First-principles data

α-Al2O3 (R-3c), Mg on Al's site, charge -1, no free-carrier scattering, 1e20 defects/cm³, averaged over directions / PBEsol (partly with r2SCAN force constants) + T-matrix and Boltzmann transport (remark: the same calculation in r2SCAN missed its lab check on dopants that give free carriers; the defect's scattering is probably a little low) / lattice thermal conductivity at 300 K (free paths limited by boundaries to 20 nm) 12.2 W/(m K) / lattice thermal conductivity at 300 K (free paths limited by boundaries to 100 nm) 20.4 W/(m K) / lattice thermal conductivity at 300 K (free paths limited by boundaries to 1000 nm) 29.9 W/(m K)
ferroelectric LiNbO3 (R3c, #161), Ru incorporated on the Li sublattice / r2SCAN with HSE06 band edges (remark: less sure for a partly filled d or f shell; an unsure finite-size correction; the host's gap is unsure) / transition level above valence band (+4/+3) 2.29 eV / transition level below conduction band (+4/+3) 2.74 eV
Ti(NH2)Cl2 adsorbed on N/Ti-terminated TiN(100) / optB88-vdW//rev-vdW-DF2 (remark: the same calculation in rev-vdW-DF2 missed its lab check) / formation energy (against Ti(s), HCl(g), NH3(g) and H2(g)) -5.56 eV
the gas-phase reaction MoOF4 + SiH(OSiH3)3 → MoH(OSi(OSiH3)3)F4, second reactant: a molecular model of a hydride; surface modeled: silica / PBE0-D3(BJ)//ωB97X-D3(BJ) (remark: not checked against measurements) / activation enthalpy at 298 K (from separated reactants, singlet path) 111.6 kJ/mol
free-standing (211) slab of antipolar orthorhombic (Pbca) HfO2 with 5 cation layers, reference cell for hkl: 10.0 × 5.2 × 5.0 Å, adsorbate loading per face: 4 H2O per 89 Å² / LDA on r2SCAN+rVV10 geometries (remark: not checked against measurements) / energy relative to the bulk monoclinic (P21/c) phase and free H2O at 0 K 98.3 meV per cation / energy of the crystal that it was cut from relative to the bulk monoclinic (P21/c) phase 28.9 meV per cation
the aqueous equilibrium [Ru(H2O)6]³⁺ + HS⁻ ⇌ [Ru(HS)(H2O)5]²⁺ + H2O, ligand, in any protonation state: sulfide / r2SCAN-D4/SMD//B3LYP-D4 with no outer waters (remark: the same calculation in ωB97M-V/SMD missed its lab check; the method's mean absolute error on like measurements is 8.8 log units) / log10 of the binding constant at 25 °C 30.4
amorphous In-Ga-Zn oxide (In:Ga:Zn = 1:1:4), O atom (bonded to 1 Ga and 3 Zn; 3.62 Å from the defect) at interstitial H (charge +1; as a hydroxyl; nearest metals Zn at 2.3 Å, Zn at 2.4 Å, Zn at 2.4 Å, In at 2.5 Å and Zn at 2.6 Å) / r²SCAN (remark: such values missed their lab check; a learned potential made the glass; includes a lasting rearrangement of the glass) / quadrupole coupling C_Q of ¹⁷O -1.64 MHz / field-gradient asymmetry η 0.25
polar o-phase (Pca21) ZrO2 (001) film with 6 layers of metal ions and vacuum on both sides, P along [001], double-sided H2O adsorption (2 per face) with 1 H⁺ removed at P+ and re-adsorbed at P−, all per 27 Å² cell / r2SCAN on r2SCAN+rVV10 geometries (remark: not checked against measurements; sensitive to the arrangement of H) / vacuum level at the polarization's positive face minus that at its negative face 0.50 eV
low-density amorphous InGaZnO4 (5.24 g/cm³), In atom (bonded to 6 O at 2.11 to 2.28 Å), undefected host, quenched structure no. 8 / LAK on r2SCAN geometries (remark: such values missed their lab check, which had only other elements; a learned potential made the glass) / quadrupole coupling C_Q of ¹¹⁵In -148 MHz
wurtzite GaN with Ca on 33.3% of the cation sites and Ta on 16.7% of the cation sites, stress-free, one quasi-random Ga24Ca16Ta8N48 cell / HSE (remark: not checked against measurements) / longitudinal sound speed along c at open circuit 3.92 km/s
rutile-structured TiO2 with Ti-site co-substitution of 1 Ga and 1 V per 8-f.u. supercell, most stable configuration found, fully relaxed cell, P1 symmetry / r2SCAN+rVV10 (remark: not checked against measurements) / share of O in the valence band edge 0.98 / share of V in the conduction band edge 0.56 / share of Ti in the conduction band edge 0.29 / share of O in the conduction band edge 0.15
the reaction Mo((CH3)3CN)(NH)* → Mo((CH3)3CNH)N* on Mo/N-terminated β-Mo2N(001) / RPBE//rev-vdW-DF2 (remark: the program warned about an electronic state) / activation barrier from the adsorbed reactant 2.94 eV